First-principles data

When a neutral Cr-on-As antisite in BaCrNiAs2 [I-4m2] (25-atom cell) is calculated with r²SCAN (remark: doubtful), the density of states within about 0.4 eV of the Fermi level is 0.442 states/eV per atom, the spin polarisation near the Fermi level is 62.96 %, the net spin moment of the cell is 16.99 μB and the largest spin moment on one atom is 4.213 μB.
We ran GGA-PBEsol on a film with its surfaces parallel to the (110) planes of Ba4Mg5Y (about 12 Å thick (on the ordered crystal's own axes)) and found that its density of states within about 0.2 eV of the Fermi level is 1.158 states/eV per atom.
We ran r²SCAN on Ag7Cu2 [R-3] and found that its volume is 16 Å³ per atom.
When In4GaPAs4 [#8] is calculated with r2SCANh+SOC, the calculated widest gap near the Fermi level is 0.774 eV and the calculated gap between filled and empty levels is 0.774 eV.
We ran r²SCAN on Zr on the Ta site (Zr_Ta) in TiTaNbRu3 [#99] (1 in 4) and found that its lattice constant a is 3.093 Å, its lattice constant c is 9.682 Å, its mean distance from the doped site to its 8 nearest neighbours is 2.725 Å and its change in volume per atom is 0.522 %.
We ran vdW-DF-cx on a (11-20)-oriented Zr2ZnN surface [#166] (4.9 Å film) (remark: doubtful: it includes the strain energy of another functional's geometry) and found that its surface energy is 2.3 J/m².
We ran HSE on the (101) surface of Nb5Mo4Al [P4/mmm] (9.5 Å film) and found that its density of states within about 0.2 eV of the Fermi level is 0.709 states/eV per atom.
We ran HSE on the (110) facet of sodium peroxide (NaO) [#64] (8.6 Å film) and found that its ionization potential is 4.2 eV.